Formula	Space group	System	Theory	Remark	Result
Ti₃Al	P6₃/mmc	chemical (antisite) disorder, long-range order parameter 0.75, where 1 is ordered and 0 random	DFT-PBEsol	-	calculated density 4.36 g/cm^3; volumetric strain with respect to the ideal crystal with an equal number of sites (error bar of at least 0.5 percentage points) 0.5 %
alpha-quartz SiO₂	-	nearest-neighbor V_O–C_Si pair, charge +1, spin 1/2, about C1 symmetry, nucleus: C with 3 O at 1.27 to 1.28 Å, part of the defect, 3.67 Å from the atom with the most spin	DD-PBE0 on HSE06 geometries	this charge is never the stable one	¹³C isotropic hyperfine parameter a_iso -0.62 MHz; dipolar ¹³C hyperfine coupling constant T (A∥ = a_iso + 2T) 0.65 MHz; ∫(ρ↑ − ρ↓) dV over the atom's Voronoi cell 0.021 electrons
O_i in a-InGaZnO₄	-	at a site where it rests at charge 0 as a peroxide ion, with O bonded to Ga at 1.96 Å, Zn at 2.07 Å, In at 2.38 Å, and O bonded to Ga at 2.05 Å, Ga at 2.12 Å, In at 2.38 Å	DFT (r2SCAN)	a learned potential made the glass; not checked against measurements, and a related check on crystals missed; a single hole may be bound too weakly; one site in one model; includes a lasting rearrangement of the glass	transition level ε(0/1−) measured down from the CBM 0.80 eV; transition level ε(1−/2−) measured down from the CBM 1.04 eV; transition level ε(0/1−) measured from the VBM 0.74 eV; transition level ε(1−/2−) measured from the VBM 0.50 eV
AlN (wurtzite), Be content 12.5% and Sn content 12.5% of cation sites	-	stress-free, one quasi-random Al36Be6Sn6N48 cell	DFT (r2SCAN)	-	open-circuit LA velocity along c, vL^D 9.65 km/s